compound & system & theory & new Ge-O bond length in the product [Å] & new Ge-H bond length in the product [Å] \\
\hline
Ge(111), with one H on each top Ge atom & etch step (*Ge)2Ge(OH)2 + H2O(g) → (*Ge)Ge(OH)3 + *GeH (H2O breaking the Ge-Ge back bond; once the site has reacted with 1 H2O), 1.25 nm² cell & r2SCAN+rVV10 & 1.79 & 1.52 \\